DFT results

When tetragonal Ga₄Mg₄NP₃ (I4mm) is calculated with PET-OMAD-S (machine-learned potential) (remark: doubtful: the cell and its end members may not have kept one structure), the energy of mixing from MgGaN and MgGaP in the P4/nmm structure is 67.95 meV/atom.